| Compound | Symmetry | Theory | Theoretical VBM–CBM gap [eV] |
|---|---|---|---|
| GdCuOSe | P4/nmm, #129 | HSEsol | 2.39 |